Simulation summary

We ran r2SCAN meta-GGA on Al4 Dy2 Rh1 Si2 (#139) and found that its incompressibility is 103 GPa.